{"formula": "Cu3BrI2", "sg": "Imm2", "xc": "PBEsol", "bulk modulus B0 [GPa]": 50}
{"formula": "V2Pd3Au3", "sg": "Fmmm", "xc": "PBEsol", "bulk modulus B0 [GPa]": 187}
{"formula": "LiFeSe2", "sg": "I-42d", "xc": "MACE-MPA-0 (machine-learned potential)", "remark": "not the ground state", "bulk modulus B0 [GPa]": 29}
{"formula": "ordered Sn0.125Ge0.8125Si0.0625", "sg": "P3m1", "xc": "PET-OMat-S (machine-learned potential)", "bulk modulus B0 [GPa]": 52}
{"formula": "LuSc5Se4P4", "sg": "P-1", "xc": "MACE-MPA-0 (machine-learned potential)", "bulk modulus B0 [GPa]": 50}
{"formula": "KCN", "sg": "Cc", "case": "at a pressure of 0.5 GPa", "xc": "PET-OMAD-S (machine-learned potential)", "remark": "doubtful: it relaxed to a cell whose proportions differ from the given one's by over 8%", "bulk modulus B0 [GPa]": 16, "expt.": "KCN (NaCl type, Fm-3m) at ambient pressure: bulk modulus 14.3 GPa"}
{"formula": "Li2MnSnSe4", "sg": "I-4", "xc": "PET-OMat-S (machine-learned potential)", "bulk modulus B0 [GPa]": 30}
{"formula": "SrSn2Te3", "sg": "P-3m1", "xc": "rVV10+SOC", "bulk modulus B0 [GPa]": 38}
{"formula": "Al4B3P7", "sg": "Imm2", "xc": "PET-OMat-S (machine-learned potential)", "bulk modulus B0 [GPa]": 106}
{"formula": "Y4BiSb3", "sg": "Cmmm", "xc": "MACE-MPA-0 (machine-learned potential)", "bulk modulus B0 [GPa]": 56}
{"formula": "KBaAs", "sg": "F-43m", "xc": "HSE06", "bulk modulus B0 [GPa]": 24}
{"formula": "Rh7Li", "sg": "Fm-3m", "xc": "HSE06", "bulk modulus B0 [GPa]": 251}
{"formula": "InNi4", "sg": "Immm", "xc": "MACE-MPA-0 (machine-learned potential)", "remark": "doubtful: it relaxed to a cell whose proportions differ from the given one's by over 8%", "bulk modulus B0 [GPa]": 153}
{"formula": "KBe4As3", "sg": "P4/mmm", "xc": "PET-OMAD-S (machine-learned potential)", "bulk modulus B0 [GPa]": 48}
{"formula": "TiZnPb2", "sg": "P4/mmm", "xc": "r2SCAN", "bulk modulus B0 [GPa]": 70}
{"formula": "ordered MgSb0.5P1.5", "sg": "Cmc2_1", "xc": "PBEsol", "bulk modulus B0 [GPa]": 56}
{"formula": "NbRhNi2", "sg": "P4/mmm", "xc": "PET-OMat-S (machine-learned potential)", "bulk modulus B0 [GPa]": 219}
{"formula": "TiNi4Au", "sg": "F-43m", "xc": "EAM (force field)", "bulk modulus B0 [GPa]": 150}
{"formula": "Cs2Ag2HfSe4", "sg": "C222", "xc": "PBEsol", "bulk modulus B0 [GPa]": 24}
{"formula": "IrCu2Al4", "sg": "Cmmm", "xc": "HSEsol", "bulk modulus B0 [GPa]": 151}
{"formula": "TaWAl10", "sg": "P312", "xc": "PBEsol", "bulk modulus B0 [GPa]": 124}
{"formula": "ScAgO2", "sg": "P6_3/mmc", "xc": "r2SCAN", "bulk modulus B0 [GPa]": 136}
{"formula": "Y4PdNi2Zn", "sg": "R-3m", "xc": "PBEsol", "bulk modulus B0 [GPa]": 88}
{"formula": "NbPt2", "sg": "Immm", "xc": "PBEsol", "bulk modulus B0 [GPa]": 273}
{"formula": "Ca5PdAu4", "sg": "P4/mmm", "xc": "PET-OMAD-S (machine-learned potential)", "bulk modulus B0 [GPa]": 56}
{"formula": "CaRuIn", "sg": "Pnma", "xc": "r2SCAN", "bulk modulus B0 [GPa]": 74}
{"formula": "BaSrTa2O6", "sg": "P4/mmm", "xc": "MACE-MPA-0 (machine-learned potential)", "bulk modulus B0 [GPa]": 171}
{"formula": "CoPt4Ni3", "sg": "I4/mmm", "xc": "EAM (force field)", "bulk modulus B0 [GPa]": 219}
{"formula": "Y4SnN5", "sg": "I4/m", "xc": "PET-MAD-S 1.6 (machine-learned potential)", "bulk modulus B0 [GPa]": 142}
{"formula": "Au4CuIn5", "sg": "P3m1", "xc": "PET-OMat-S (machine-learned potential)", "bulk modulus B0 [GPa]": 59}
{"formula": "cubic Laves phase LaAl2", "xc": "LDA", "bulk modulus B0 [GPa]": 75, "expt.": "bulk modulus 69 GPa"}
{"formula": "AgScTe2", "sg": "I-42d", "xc": "r2SCAN", "bulk modulus B0 [GPa]": 41}